At the r²SCAN level, C4 Dy2 Fe1 (space group Ibam) shows a total magnetization excluding 4f moments of 0.00 μB per formula unit.

According to r2SCAN+rVV10 shifted to the HSE06 gap, ordered Sr$_{0.5}$Ca$_{0.5}$P (space group P$\bar{6}$2m) has a refractive index in the long-wavelength limit of 2.65, a high-frequency dielectric constant ε$_{∞}$ of 7.00, an index of refraction n for 589 nm light of 3.14, a long-wavelength refractive-index anisotropy of 0.492, a double refraction for 589 nm light of 0.849 and a direct absorption onset at α = 1 μm⁻¹ of 1.91 eV.

At the r²SCAN level, F3 Np1 (space group P6$_{3}$/mmc) shows a site-projected magnetic moment of Np of 3.50 μ_B.

According to r²SCAN, MnRuSi2 (space group P4/mmm) has an imaginary part of the interband dielectric function at 0.5 eV of 9.3, an imaginary part of the interband dielectric function at 0.75 eV of 8.7, an imaginary part of the interband dielectric function at 1 eV of 13, an imaginary part of the interband dielectric function at 1.25 eV of 7.7, an imaginary part of the interband dielectric function at 1.5 eV of 6.7 and an imaginary part of the interband dielectric function at 2 eV of 9.4.

At the r²SCAN level, Cr6 Fe1 Mn1 (space group P4/mmm) shows a site-projected magnetic moment of Mn of -3.38 μ_B and a site-projected magnetic moment of Fe of -0.51 μ_B.

According to r²SCAN, Ho5Si3B (space group P63/mcm) has an average Bader charge of Ho of 1.47 e, an average Bader charge of Si of -1.90 e and an average Bader charge of B of -1.66 e.

At the r2SCAN+rVV10 level, As1 At5 Ca4 (space group C2/m) shows an average Bader charge of Ca of 1.47 e, an average Bader charge of As of -2.05 e and an average Bader charge of At of -0.76 e.

According to HSE, Cd1 Po1 (space group F$\bar{4}$3m) has a calculated band-gap energy of 0.2 eV.

At the HSE level, F1 O5 V3 (space group Pmn2$_{1}$) shows a calculated smallest valence-to-conduction band separation at the same k-point of 1.51 eV.

At the r²SCAN level, Ba2 Cu2 O3 (space group C2/m) shows an elastic stiffness C44 of 19.0 GPa, an elastic stiffness C55 of 34.6 GPa, an elastic stiffness C66 of 13.7 GPa, an elastic stiffness C15 of -22.1 GPa, an elastic stiffness C25 of -4.0 GPa and an elastic stiffness C35 of -10.8 GPa.

According to r2SCAN+U+rVV10, Cl7 Cs1 Ti2 (space group P2/c) has a net magnetization of 0.0 μB per atom.

According to r²SCAN, Ti4FeSb2 (space group I4/mcm) has a modulus of the Ti atomic spin moment with SO coupling of 0.42 μ_B and a modulus of the Fe atomic spin moment with SO coupling of 1.75 μ_B.

At the r²SCAN level, As4 Ca2 Hf1 Sc1 (space group P2/m) shows a number of electrons in occupied 3d states per Sc atom of 1.7, a number of electrons in occupied 5d states per Hf atom of 2.7, a number of electrons in occupied 4s states per As atom of 1.7, an E$_{F}$-referenced center of mass of the occupied As 4s partial DOS of -9.93 eV, a number of electrons in occupied 4p states per As atom of 4.3 and an E$_{F}$-referenced center of mass of the occupied As 4p partial DOS of -1.79 eV.

According to r2SCAN+rVV10 shifted to the HSE06 gap, BaAg2SiSe3S (space group Cm) has a refractive index in the long-wavelength limit of 2.51, a high-frequency dielectric constant ε$_{∞}$ of 6.29, an index of refraction n for 589 nm light of 2.69, a long-wavelength refractive-index anisotropy of 0.195, a double refraction for 589 nm light of 0.240 and a direct absorption onset at α = 1 μm⁻¹ of 2.67 eV.

At the r2SCAN shifted to the HSE06 gap level, RbK3Cd2Pb2 (space group Pm) shows a principal refractive index at 589 nm (axis inclined 51° to c) of 3.38, a refractive index n$_{b}$ at 589 nm of 3.52 and a refractive index at 589 nm for light polarized at 36° to a of 2.17.

At the r²SCAN level, LaHfRh2 (space group P4/mmm) shows a minimum Hf–Rh interatomic distance of 2.76 Å and a minimum La–Rh interatomic distance of 3.19 Å.